First-principles data

Formula; Space group; Method; Permittivity at 633 nm (ε1); Permittivity at 633 nm (ε2)
orthorhombic PdAl6; Cmcm; r²SCAN; -32; 29
AgSnGeS4; Imma; r²SCAN; 9.1; 3.1
hexagonal Mg14GaSi; P-6m2; r²SCAN; -34; 19
monoclinic Ca3Mg2In4; C2/m; r²SCAN; -9.0; 23
Sc3MgPd12; P4/mmm; r²SCAN; 18; 20
hexagonal DyNiIn; P-62m; r²SCAN; 2.3; 19
hexagonal Zr2NiSb2; P6_3/mmc; r²SCAN; 5.4; 17
Nb2C; Pnma; r²SCAN; 5.3; 24
half-Heusler YbPdSb; -; r²SCAN; 9.2; 4.1
orthorhombic ZrGaH; Pnma; r²SCAN; 3.3; 20
monoclinic NiP4; P2_1/c; r²SCAN; 7.3; 8.7
tetragonal ScGa2Ge; P4/mmm; r²SCAN; -12; 27
rhombohedral Sc4Ru2Cu; R-3m; r²SCAN; -3.7; 25
NbWZn4; F-43m; r²SCAN; 5.9; 20
Au4In; P21/c; r²SCAN; -14; 16
orthorhombic NdZn3; Pnma; r²SCAN; -0.57; 23
tetragonal Ba2CaZn3Ge4; P-4m2; r²SCAN; 3.9; 19
cubic FeRh7; Fm-3m; r²SCAN; -33; 33
tetragonal Sr2Sn2Bi; P4/mbm; r²SCAN+rVV10; -7.1; 22
orthorhombic CaAgSi2; Cmcm; r²SCAN; 1.9; 13
rhombohedral Sc3In3TiS8; R-3m; r²SCAN; 8.6; 6.7
orthorhombic Sc7Rh2Se2; Imm2; r²SCAN; -0.55; 12
LaPdPt2Ga2; Cmmm; r²SCAN; -2.7; 13
Zr2Ta3Rh; P63/mmc; r²SCAN; -4.8; 31